DFT results

HISS run on H interstitial defect in a low-density amorphous InGaZnO₄ network (5.53 g cm⁻³), mean across samples (remark: a learned potential made the glass; not checked against measurements) finished: depth of the (+1/-1) level below the conduction band edge with each charge state at its most stable site and only the hydride counted at -1 = -0.42 eV
DFT-r2SCAN run on missing O atom with H added, near the boundary of amorphous HfO₂ on amorphous InGaZn₄O₇, d_int = 0.6 Å (in a-InGaZn₄O₇, from interface #1) (remark: one site in one model; a nearby site is lower; a lower state of another sort isn't counted; includes a wider rearrangement of the stack; a lower structure may be missing; the passivant doesn't stay bonded at the defect; its depth differs with its charge; not checked against measurements) finished: defect passivation energy, H₂ molecule reference, mid-gap Fermi level of amorphous InGaZn₄O₇ (negative = energy released) = -2.45 eV
HSE06 on r²SCAN+rVV10 geometries run on zincblende Al₀.₈₃Sc₀.₁₇N with 4.17% Lu cation substitution, σ = 0, single SQS configuration, Al₃₈Sc₈Lu₂N₄₈ (remark: not checked against measurements) finished: energy relative to the wurtzite phase = 86.8 meV per formula unit
CCSD(T)//ωB97X-D3(BJ) run on gaseous GaH(PH3), name: hydrido(phosphine)gallium (remark: not checked against measurements) finished: IE_v = 7.83 eV, IE_ad = 7.37 eV, electron affinity at the fixed neutral geometry = 0.07 eV, EA_adiab = 0.16 eV, anion VDE = 0.27 eV
ωB97M-V/SMD//B3LYP-D4 run on aqueous In–Sb oxidation reaction between Br₂ and the InCl₂(H₂O)–SbH₂ molecular cluster model of InSb, 3 additional explicit water molecules, 1 M etchant, single-step oxidation (remark: this method missed its lab check; rough, as its top isn't a saddle; B3LYP-D4 and ωB97M-V disagree, so the saddle may be misplaced; the metal has fewer neighbors than in many solids, so may react far more easily than its film; the metal may hold too few waters; ωB97M-V's barriers on metals are below measured ones) finished: effective activation Gibbs energy at 25 °C (maximum rise above the lowest preceding minimum, reactants included) = 43.7 kJ/mol, lg(k/s⁻¹) per bond from Eyring theory at 25 °C and c(etchant) = 1 mol/L = 5.1
DFT-HSE06 run on trigonal tellurium, Cl_Te defect (remark: an unsure finite-size correction; spin-orbit coupling matters here, and is left out; a charge may not be stable; this method missed its lab check) finished: (1+/0) CTL above the VBM = 0.38 eV, (1+/0) CTL below the CBM = 0.34 eV, (0/1−) CTL above the VBM = 0.46 eV, (0/1−) CTL below the CBM = 0.27 eV
r²SCAN+rVV10 run on amorphous HfO₂ surface bearing 6.7 OH groups per nm², reaction O-H* + SiMe2(NMe2)2 → O-SiMe2(NMe2)* + HNMe2 (SiMe2(NMe2)2 = bis(dimethylamino)dimethylsilane), supercell area of 1.19 nm² (remark: not checked against measurements; one patch of a glass that a learned potential made; other bonds change too) finished: ΔEr for non-interacting reactants going to non-interacting products = -0.84 eV, energy of desorption of the volatile product = 0.54 eV
transition-state theory on rev-vdW-DF2//r²SCAN+rVV10 run on Ru(0001) with a terrace F coverage of 1.0 nm⁻², etch step *RuOF + *F → RuOF2(g) (the Ru is an adatom, and takes F from the terrace), cell area 1.01 nm² (remark: not checked against measurements; its electronic state is in doubt; the products lie above the transition state) finished: log10[k(25 °C)/s⁻¹] for crossing the barrier = 5.4, log10[k(250 °C)/s⁻¹] for crossing the barrier = 8.5, log10[k(600 °C)/s⁻¹] for crossing the barrier = 10.1
optB88-vdW//PBE0-D3(BJ) run on gas-phase reaction Al(C2H5)Br2 → Al(CH2)Br2 + CH3 (remark: not checked against measurements) finished: molar reaction enthalpy at 298 K = 338.2 kJ/mol
transition-state theory on optB88-vdW//r²SCAN+rVV10 (no better than guessing on published processes) run on amorphous MoO3 with 4.1 OH per nm² (a model of molybdenum's native oxide) versus amorphous Si3N4 with 4.3 NH2 and 4.3 NH per nm², initial uptake of tris(acetylacetonato)ruthenium with no inhibitor, 10 Pa precursor partial pressure (remark: r2SCAN+rVV10 missed its lab check on sticking probabilities; first steps on ideal surfaces, not a film's selectivity; one patch of a glass that a learned potential made; the slab has a lower form; this approach missed its lab check on selectivity; uptake on oxidised Mo is rough) finished: log₁₀ of the uptake-rate ratio of oxidized Mo to Si₃N₄ at 150 °C = 10.5, log₁₀ of the uptake-rate ratio of oxidized Mo to Si₃N₄ at 250 °C = 9.7, log₁₀ of the uptake-rate ratio of oxidized Mo to Si₃N₄ at 350 °C = 8.2
r²SCAN+rVV10//rev-vdW-DF2 run on reaction RhCp(CO)* → Rh(Cp)* + CO* on Al/Rh-terminated RhAl(110) (remark: the same calculation in rev-vdW-DF2 missed its lab check) finished: activation barrier relative to the adsorbed reactant = 0.51 eV
DD-RSH-CAM run on hexagonal moly disilicide, O_Si defect (remark: this charge state isn't settled) finished: nearest-neighbour O–Si distance, charge state -4 = 1.73 Å, displacement of O from the lattice site in charge state -4 = 1.04 Å